DFT results

Task: estimate the RPBE//rev-vdW-DF2 result for an adsorbed layer of OH on Si-terminated CoSi₂(111) (in-plane cell area 1.12 nm²) (remark: not checked against measurements; the surface itself rearranges; may be far too high, as forms that rebuild the surface were set aside).
Answer: average formation energy per adsorbate with respect to H₂O and H₂ gases, 17.9 adsorbates/nm² -0.25 eV

Q: What does PBEsol give for a B dopant on a Sn site (B_Sn) in tetragonal rutile stannic oxide (-1 charge state, B relaxes to an interstitial-like position next to the vacated site)?
A: The distance r(B–O) to the nearest O (counting atoms neighbouring B or its initial position) is 1.41 Å, the B–O stretching force constant for the nearest O among the neighbors of B and of its initial site is 18.0 eV/Å², the interatomic distance from B to each of its 2nd to 3rd nearest O among the neighbours of B and of its original site is 1.42 Å, the B–O stretching force constant for the 2nd to 3rd nearest O atoms among the neighbors of B and of its initial site is 16.3 eV/Å², the B–O distance (4th to 5th nearest O among the neighbors of B and of its initial site) is 2.87 Å and the stretching constant k(B–O) for the 4th–5th nearest O among atoms neighboring B or its starting site is -0.9 eV/Å².

Task: estimate the HSE06 result for oxygen vacancy with incorporated nitrogen near the interface between amorphous HfO₂ and the amorphous In₃GaZn₂O₈ beneath it (at a depth of 2.9 Å in amorphous In₃GaZn₂O₈ from interface 1) (remark: one site in one model; includes a wider rearrangement of the stack; a lower structure may be missing; its depth differs with its charge; not checked against measurements).
Answer: binding energy of N relative to a free N atom (positive if bound), Fermi level at the VBM of amorphous In₃GaZn₂O₈ 3.99 eV

Task: estimate the LAK on r2SCAN geometries result for an In atom (bonded to 5 O; 3.76 Å from the defect) at an O vacancy holding one H (charge +1; as H on metal; the missing O was bonded to 3 In and 1 Ga; nearest metals In at 2.0 Å, In at 2.2 Å, In at 2.3 Å, Ga at 2.9 Å and In at 3.7 Å) in amorphous In-Ga oxide (In:Ga = 3:1) (remark: such values missed their lab check, which had only other elements; a learned potential made the glass).
Answer: ¹¹⁵In NMR quadrupolar coupling parameter C_Q 340 MHz

Q: What does ωB97X-D3(BJ) give for gaseous HfCpH3⁺ (doublet, rearranged, cation of: (cyclopentadienyl)trihydridohafnium)?
A: The Hirshfeld charge q(Hf) is 0.80 e and the Hf Hirshfeld spin population is 0.73.

Q: What does PBEsol + Landauer transport give for the hcp Ru(0001) / Al2Mo-terminated R-3c Al5Mo(0001) junction (ordered bottom → top, 3:1 lateral supercell, strained ≤2.3%, close-packed directions in parallel) (remark: the same calculation in r2SCAN missed its lab check on sharp joins of pure metals; an idealized interface; may not be converged)?
A: The RA is 8.02 fΩ m², the mean electron reflection probability for incidence from the lower Ru is 93.7 %, the mean interface reflection probability for electrons from the upper Al₅Mo is 72.3 % and the Landauer–Büttiker conductance per unit area is 0.1035 ×10¹⁵ S/m².

Q: What does HSE06-D3(BJ)//r2SCAN+rVV10 give for the etch step (*Si)3SiBr + Br2(g) → (*Si)2SiBr2 + *SiBr (Br2 breaking the Si-Si back bond) on slab of Si(111) whose top-layer atoms are each capped with one H (simulation cell of 1.15 nm²) (remark: not checked against measurements)?
A: The binding energy of the reactant to the surface (negative if bound) is -0.36 eV.

Task: estimate the ωB97M-V//ωB97X-D3(BJ) result for the reaction TaCl₄(OSiH₃)(g) + e⁻ → TaCl₃(OSiH₃)⁺(g) + Cl(g) + 2e⁻ (remark: not checked against measurements).
Answer: thermodynamic threshold energy at 0 K 10.38 eV

Q: What does HSE06 ΔSCF on r2SCAN geometries give for an In atom (with a share of the trapped electrons; neighbours O at 2.07, 2.19, 2.37, 2.37 and 2.46 Å; nearest metal Zn at 2.71 Å; 2.0 Å from the defect) at an O vacancy (charge 0; the missing O was bonded to 1 In and 3 Zn; nearest metals Zn at 1.7 Å, Zn at 1.9 Å, In at 2.0 Å, Zn at 2.5 Å and Ga at 3.5 Å) in a-InGaZnO₄ (remark: not checked against measurements; a learned potential made the glass; it may ionize in a larger cell)?
A: The core-electron binding energy shift ΔCEBE of In 3d from the In mean in the defect-free film is -0.94 eV.

Task: estimate the B2GP-PLYP-D3(BJ)//ωB97X-D3(BJ) result for the gas-phase ion-pair formation e⁻ + InI3 → InI2⁺ + I⁻ + e⁻ (remark: not checked against measurements).
Answer: thermodynamic threshold energy at 0 K 6.99 eV

Task: estimate the LDA result for HfO₂ in the polar orthorhombic (Pca2₁) phase with anion-site N (9.38%) and compensating vacancies on 4.69% of the O sites (unstrained Hf₃₂O₅₅N₆ supercell) (remark: not checked against measurements).
Answer: average ion-clamped dielectric constant ε_∞ 5.43

Task: estimate the harmonic transition-state theory on optB88-vdW//rev-vdW-DF2 result for the reaction Mo((CH3)3CN)2(N(CH3)2)2* → Mo((CH3)3CN)(N(CH3)2)2* + (CH3)3CN* on Si-terminated Mo3Si(110) (remark: the same calculation in rev-vdW-DF2 missed its lab check on barriers; the barrier may be far too high, as the path may not begin at the reactant's lowest pose).
Answer: log10 k_f(200 °C) in s⁻¹ -0.6, log10 k_f(300 °C) in s⁻¹ 1.7, log10 k_f(400 °C) in s⁻¹ 3.3, log10 of the site-normalized backward rate constant in s⁻¹ at unit coverages, 300 °C -5.6 and log10 of the reactive uptake coefficient per gas-surface collision at T = 300 °C 0.0

Task: estimate the optB88-vdW//PBE0-D3(BJ) result for the gas-phase reaction cyclo[C(CH2CH3)CH2CH2CH2CH] → cyclo[C(CH2CH3)CHCH2CHCH] + H2 (remark: the same calculation in ωB97M-V missed its lab check on main-group barriers).
Answer: ΔH‡(298 K), single step 214.5 kJ mol⁻¹

Task: estimate the r2SCAN ΔSCF on r2SCAN+rVV10 geometries result for a surface O atom (bonded to Ir, and to C of the adsorbate; 0.8 Å above the adsorbate-free surface's top heavy atom) beside intact adsorbed benzene on Ir(111)-(2×2) with 0.25 ML of O in fcc sites (surface coverage 0.98 nm⁻²) (remark: its lab check passed, but had no case like this; a bond of the surface opens).
Answer: E_B(O 1s) (E_F = 0, calibrated to one experimental line) 529.60 eV

Task: estimate the r2SCAN+rVV10 result for a surface Ru atom (bonded to O and 9 Ru, and to B of the adsorbate; 1.1 Å below the adsorbate-free surface's top heavy atom) beside intact adsorbed BCl3 on Ru(0001), with a quarter layer of O in hcp hollows (2×2) (coverage 0.99 per nm²) (remark: at best metastable, as a reacted form is lower).
Answer: Ru–O bond length 2.05 Å, Ru-Ru bond length (min) 2.60 Å, maximum Ru–Ru bond length 2.85 Å and d(Ru–B_ads) 2.17 Å

Q: What does r2SCAN+rVV10 give for a free-standing (100) film of 6 cation layers cut from monoclinic (P21/c) HfO2 (with 2 HF taken up on each face per 27 Å² cell) (remark: not checked against measurements)?
A: The surface energy γ (mean of both faces, relative to the crystal and free HF at 0 K) is -0.75 J m⁻², the energy above the monoclinic bulk (space group P21/c), with HF referenced to the free molecule at 0 K is -212.9 meV per cation and the [E(slab + n HF) − E(bare slab) − n E(HF)]/n is -2.508 eV.